compound, symmetry, system, functional, result, expt.
Pt(111), -, 15.9-Å-thick slab, MEAM (force field), surface energy 1.71 J m⁻², Pt (Fm-3m): mean surface energy = 2.28 J/m² (polycrystal)
platinum palladium germanide PtPdGe₂, #11, "(010) surface plane, 3.6-Å-thick slab", PBEsol, surface energy 1.04 J m⁻², -
WMo3S6Se2, Cm, "neutral Mo vacancy (site 1 of 3), 24-atom cell, from the pure elements", PBE+D3(BJ), defect formation energy 5.87 eV, -
ordered Hf₀.₅Ti₀.₅Si, -, "slab model of the (010) surface, ≈10-Å-thick layer with the outermost Hf substituted by Nb, indices in the ordered crystal's lattice basis", PBE, vacuum work function 4.09 eV, -
yttrium scandium nitride YSc₅N₆, #10, -, r2SCAN, "cell parameter a 5.612 Å; b 3.238 Å; cell parameter along the c axis 7.931 Å; ρ 4.582 g/cc; average nearest-neighbor distance 2.258 Å; ∠(a, c) of the conventional cell 90.02 degrees", -
MgZnCl4, -, "Cu substituting for Zn in a sheet, 25% Cu", HSE06+D3(BJ), valence band maximum below the vacuum level 8.73 eV, -
Cu2Sb-type Fe₂As, -, "germanium dopant on an arsenic site (Ge_As), 12.5% Ge doping", PBE, average DOS within approximately ±0.4 eV of the Fermi level 0.966 states/eV per atom; spin polarization near the Fermi level -52.79 %; net spin magnetic moment per cell 27.58 Bohr magnetons; largest on-site spin moment 2.581 Bohr magnetons, -
L12 PdFe₃, #221, -, WC, computed energy gap 0.00 eV, -
PtSSe, #156, "neutral hydrogen interstitial (Hᵢ), 24-atom host supercell", HSE06, computed largest Eg near the Fermi energy 0.233 eV; computed energy gap between occupied and unoccupied states 0.000 eV, -
YSc3AlN5, Imm2, -, PBE, ΔEf -1.62 eV per atom, -
MoGe2, Pnma, "(010) surface, 5.2 Å film", PBEsol, vacuum work function 4.52 eV, -
TiSnSrBaO₆, #47, -, MACE-MPA-0 (machine-learned potential), bulk modulus B 149 GPa, -